First-principles data

r2SCAN predicts that interstitial Ta at the Frank partial of interstitial type in Si (space group Fd-3m) (Burgers vector 1/3⟨111⟩, line along ⟨110⟩, fault plane (111), core structure: 5/7 ring, with every atom fourfold, one defect per 15.4 Å of line) (remark: this method missed its lab check) has an E_b to the dislocation (E_b > 0 attractive), E_F − E_VBM = 0.16 eV of 1.44 eV and an E_b to the dislocation (E_b > 0 attractive), E_F − E_VBM = 0.42 eV of 1.46 eV.